Computed values

With MS1, we obtain for Nb5WCN5 (Cm, monoclinic) a DOS near E_F (about ±0.4 eV) of 0.209 states/eV per atom.
With optPBE-vdW, we obtain for RhGe4 (P3_121, trigonal) a DOS near E_F (about ±0.4 eV) of 0.270 states/eV per atom.
With LDA, we obtain for CaIrIn4 (Pmma, orthorhombic) a DOS near E_F (about ±0.4 eV) of 0.273 states/eV per atom.
Calculations on CaPt4Al6 (P-6m2, hexagonal) with PBEsol yield a DOS near E_F (about ±0.4 eV) of 0.377 states/eV per atom.